First-principles data

zinc-blende carborundum, Au(C) center, charge state +3 by HSE06 (partly with r2SCAN force constants) + T-matrix (remark: not checked against measurements; the defect's scattering is probably a little low; a weak resonance can come from the cell's size; from a small supercell, whose images affect the defect strongly) => ν_res for phonon scattering 2.3 THz